Simulation summary

With HISS + one-dimensional multiphonon theory with HSE06 coupling, we obtain for gold at an interstitial site in zinc blende gallium arsenide (total magnetic moment 1 μB for q = 0 and 0 μB for q = -1, metastable configuration at q = -1) (remark: one charge is never the lowest (negative U); such values missed their lab check badly, and real capture can be far faster) an electron capture cross-section σ$_{n}$ at room temperature via direct multiphonon emission, defect charge q = 0 before capture of 1.7e-14 cm².
Calculations on the etch step (*N)2(*NH)SiCl + H2O(g) → (*N)2(*NH)Si(OH) + HCl(g) (H2O replacing Cl) on (0001)-oriented β-Si$_{3}$N$_{4}$ covered by NH$_{2}$ and NH species at respective areal densities of 6.0 and 6.0 per nm² (computational cell spanning 1.50 nm² in the surface plane) with r²SCAN+rVV10 yield a vibrational zero-point correction to ΔE$_{ads}$ of the unreacted molecule of 0.07 eV and a ZPE correction to the reaction energy (separated reactants → separated products) of -0.05 eV.
Calculations on a Pca2_1 Hf$_{0.5}$Zr$_{0.5}$O$_{2}$(111) ferroelectric capacitor with Ir(111) electrodes under short-circuit boundary conditions (6 cation planes thick, ordered alloy, fcc Ir strained to fit the film, abrupt single-domain model, polarization counted from cubic fluorite, with 1 O removed for each outermost cation at its top interface, polarized away from the top interface) with HSE06 band edges on the r²SCAN+rVV10 line-up (remark: this method missed its lab check) yield a conduction-band offset from the electrode Fermi level (P away from the interface) of 2.05 eV, an electron injection barrier at the electrode to which the polarization points of 2.61 eV, a p-type Schottky barrier with polarisation pointing away from the interface of 3.69 eV and a depth of the valence-band maximum below the electrode Fermi level (P toward the interface) of 3.12 eV.
With r²SCAN+rVV10, we obtain for tetragonal (P42/nmc) HfO2 with Y on 12.5% of the cation sites and Mo on 6.25% of the cation sites (stress-free, one quasi-random Hf26Y4Mo2O64 cell) (remark: not checked against measurements; the tetragonal cell is distorted, and is tetragonal only on average) a pseudocubic lattice parameter, shortest axis of 5.083 Å, a middle pseudocubic lattice parameter of 5.107 Å and a longest edge of the pseudocubic cell of 5.190 Å.
Calculations on Y on Al's site in PtAl2 (Fm-3m) (rich limits set by the pure elements or spontaneous vacancies, ignoring other compounds) with PBEsol on r²SCAN geometries (remark: not checked against measurements; may not be converged with the cell's size) yield a solution energy of Y under Pt-rich conditions, relative to bulk Y of -0.78 eV and a solution energy of Y under Al-rich conditions, relative to bulk Y of 0.52 eV.
Calculations on an O atom (bonded to 1 In and 3 Zn; 3.63 Å from the defect) at interstitial H (charge +1; as a hydroxyl; nearest metals Zn at 2.3 Å, Zn at 2.4 Å, Zn at 2.5 Å, Zn at 2.8 Å and In at 3.3 Å) in a-InZnO (In:Zn = 1:3) with r²SCAN (remark: not checked against measurements; a learned potential made the glass; includes a lasting rearrangement of the glass; without the cell's charged background, about 0.2 eV higher per unit of positive charge; with the core hole its sign may differ) yield an O 1s XPS binding energy shift (initial-state approximation) referenced to the mean of all O sites in the defect-free film of 0.02 eV and an O 1s BE shift (initial state only, same atom, defective minus pristine) of 0.11 eV.
Calculations on F$_{2}$ on the Si$_{0.5}$Ge$_{0.5}$(100) surface bearing OH on Si and H on Ge of every dimer in the alternate-side configuration (coverage 0.82 per nm², reacted: split into 2 × F (on Si), 1 F-F bond opened) with r²SCAN+rVV10 (remark: one random arrangement of the alloy) yield a vacuum level shift ΔE$_{vac}$ due to adsorption of 0.43 eV.
Calculations on Ta migration by the vacancy mechanism in MoP (P-6m2) (on Mo's site, paired with a vacancy of Mo, rich limits set by the pure elements or spontaneous vacancies, ignoring other compounds) with RPBE on r²SCAN geometries (remark: the same calculation in r2SCAN missed its lab check; a structure wasn't relaxed in its final electronic state; diffusion in real samples may be far faster) yield an activation energy for diffusion including vacancy formation in the molybdenum-rich limit of 5.94 eV and an activation energy for diffusion including vacancy formation in the phosphorus-rich limit of 4.69 eV.
Calculations on the reaction Si-O + CH3OH → Si-OCH3 + H-O of one molecule with one Si-O bond in amorphous silicon oxycarbide with 9% C and no H (modelled as Si42C10O64) (at one 1.67 Å bond picked as typical, with the attacked Si bonded to 3 O and 1 C, and the leaving O to 2 Si at an angle of 131° to the bond) with r²SCAN+rVV10 (remark: barely checked against measurements; the glass is a bond-switching model; other bonds change too; probably about 0.2 eV too low, to judge by coupled cluster on molecules; includes the molecule's move from another atom, where it may react more easily) yield an activation barrier ΔE‡ referenced to the molecule's most stable precursor state at the bond of 2.44 eV.
With transition-state theory on r²SCAN+rVV10, we obtain for the reaction Al-O + H2 → Al-H + H-O of one molecule with one Al-O bond in amorphous Al3O3N (at one 1.79 Å bond picked as typical, with the attacked Al bonded to 2 O and 2 N, and the leaving O to 3 Al at angles of 119° and 139° to the bond) (remark: not checked against measurements; a learned potential made the glass; other bonds change too; may be several orders of magnitude too high; the search is unsure in glasses with a metal; rough, as the saddle's unstable mode wasn't resolved; the attacked bond doesn't fully break; no tunnelling or back reaction) a log₁₀ k$_{eff}$ (effective rate per bond in s⁻¹, equilibrium with 1 bar gas, 25 °C) of -42.0.
With PBEsol, we obtain for the band of the antisymmetric Hf-F stretch of F bonded to two Hf (one mode per cell) on amorphous HfO$_{2}$ surface with 6.7 fluorine atoms per square nanometer (cell covering 1.2 square nanometres) (remark: one small patch, and a learned potential made the glass) a mean internuclear distance r of the bonds taking part in the stretch of 2.121 Å.
Calculations on the reaction Sn* + 4 F* + pyridine(g) → Sn vacancy + SnF4(py)(g) (py = pyridine) at a top Sn atom (originally bonded to 5 O and 1 F) on fluorinated rutile SnO2(110), with 9.3 F per nm² (1.29 nm² cell) with RPBE//r²SCAN+rVV10 (remark: not checked against measurements; sensitive to the slab's thickness) yield an overall reaction energy per atom removed of 1.79 eV.
With r²SCAN+rVV10 on rev-vdW-DF2 geometries, we obtain for an ordered monolayer of the amine C10H6F17N (R-NH2 → RNH2*, R = 1H,1H,2H,2H-perfluorodecyl) on unmodified ruthenium (0001) (grafting density 2.27 molecules/nm², 1 per simulation cell) (remark: not checked against measurements) a ΔE$_{rxn}$ per molecule (vs uncoated surface + gas, negative if favourable) of -2.23 eV and a WF of the uncoated surface of 5.16 eV.
Calculations on a C atom (bonded to H and 2 C, and to Mo of the surface; C-C 1.44 to 1.47 Å, C-surface Mo 2.17 Å; one of 3 alike) of intact adsorbed NiCp2 on bare Mo(110) (coverage 0.89 per nm²) with PBEsol ΔSCF on r²SCAN+rVV10 geometries (remark: its lab check passed, but had no case like this; partly dissociated, with a bond stretched by over 18%; at best metastable, as a reacted form is lower) yield a C 1s core-level binding energy (CLBE, Fermi-level reference, aligned to one measured peak) of 284.04 eV.
Calculations on a substitutional hafnium impurity at the zirconium site next to a substitutional carbon impurity at the oxygen site in monoclinic zirconia (charge -1, spin 1/2, on the O site with 4 Zr at a mean 2.21 Å, about C1 symmetry, nucleus: O with 1 Hf at 2.15 Å and 3 Zr at 2.19 to 2.26 Å, 2.69 Å from the atom with the most spin) with r²SCAN on HSE06 geometries (remark: this charge is never the stable one; in a test radical the isotropic part was over 25% off the all-electron value) yield a ¹⁷O A$_{iso}$ of -11.1 MHz and an axial component of the ¹⁷O hyperfine tensor, (A∥ − A$_{iso}$)/2 of -5.34 MHz.
With r²SCAN on r²SCAN+rVV10 geometries, we obtain for the adsorbed product of the step O-H* + GaEt3 → O-GaEt2* + C2H6 on OH-terminated bixbyite In$_{2}$O$_{3}$(111) with a bridging OH density of 3.4 nm⁻² (adsorption density 0.56 nm⁻²) (remark: the product may have lower forms) a vacuum level (VL) shift due to the adsorbate, referenced to the adsorbate-free surface of 0.39 eV.